Calculated properties

N at the Σ11 (113)[1-10] STGB of Ir (fcc), interstitial, 1.17 solute atoms per nm² by DFT (r2SCAN) → shortest N-Ir distance 1.95 Å, Bader charge of the N solute -0.99 e, expansion normal to the boundary, relative to the clean one 0.05 Å